DFT results

F migration along O-Si⁴⁺-O in a-SiO$_{2}$ (charge state -1, model E, site 31, Si-O-Si angles 120° and 120°) | r²SCAN (VASP, on a learned potential's structure) | E$_{form}$ vs. the atom in crystalline Si and a host of equal charge: -3.89 eV | energy change ΔE of the diffusion jump: -0.259 eV